| compound | system | theory | remark | result |
|---|---|---|---|---|
| amorphous InGaZnO4 with 6.9 OH per nm² | O atom (in C3H10NOSn; bonded to H and Sn, and to Ga of the surface) of the adsorbed product of the step O-SnMe(NMe2)2* + H2O → O-SnMe(NMe2)(OH)* + HNMe2 (earlier: SnMe(NMe2)3 binds at O-H and loses NMe2 as HNMe2), coverage 0.86 per nm² | r2SCAN on r2SCAN+rVV10 geometries | one small patch, and a learned potential made the glass; the surface is metastable, as it has a lower form; the product may have lower forms | atoms-in-molecules (AIM) charge on O in the ground state -1.28 e; net Bader charge of the core-ionized oxygen atom, core-hole charge included -1.01 e; Bader electrons gained by the adsorbate upon core-hole creation (overestimates the charge transfer) 0.24 |
| clean (-111) face of HfO<sub>2</sub> in the monoclinic phase | surface O atom (bonded to H and 2 Hf; 0.1 Å above the adsorbate-free surface's top heavy atom) beside reacted CF3COOH (split into C2F3O2 (on Hf) and H (on O)), coverage 0.76 per nm² | r2SCAN on r2SCAN+rVV10 geometries | other products may be lower | atoms-in-molecules (AIM) charge on O in the ground state -1.29 e; net Bader charge of the core-ionized oxygen atom, core-hole charge included -0.85 e |